1. MnP-type NiSi in Pnma, (001) surface, 5.5 Å film: DFT (PBEsol) density of states within about 0.2 eV of the Fermi energy 0.588 states/eV per atom
2. RuCuAl2 in Cmme, (1 1 0) surface, 4.3 Å film: DFT (PBEsol) density of states within about 0.2 eV of the Fermi energy 0.516 states/eV per atom
3. hcp Ru in P63/mmc, (0001) surface, 4.3 Å film: DFT (PBEsol) density of states within about 0.2 eV of the Fermi energy 1.339 states/eV per atom
4. Ag, slab cut parallel to the (111) plane, about 9 Å thick: DFT (PBEsol) density of states within about 0.2 eV of the Fermi energy 0.306 states/eV per atom
5. Pd7Ga3 in C2/m: DFT (PBE) density of states within about 0.2 eV of the Fermi energy 0.301 states/eV per atom
6. Ti8CN3 in Cmmm, (1 0 0) surface, 10.4 Å film: DFT (PBEsol) density of states within about 0.2 eV of the Fermi energy 0.864 states/eV per atom
7. beta-GaTe: PBE+D3 density of states within about 0.2 eV of the Fermi energy 0.017 states/eV per atom
8. CoAl in R-3m: DFT (PBEsol) density of states within about 0.2 eV of the Fermi energy 0.919 states/eV per atom, Fermi-surface average of v_F 3.384 10⁵ m/s, spin polarization P close to the Fermi level -29.36 %, largest atomic spin magnetic moment 0.662 μB